Computed values

[DFT (r2SCAN)] ThPu2C2 (space group R-3m): formation energy = -0.26 eV per atom
[r2SCAN+rVV10] Ba3Po2Se (space group P-3m1): mean Bader charge (Ba) = 1.40 e, mean Bader charge (Po) = -1.37 e, mean Bader charge (Se) = -1.46 e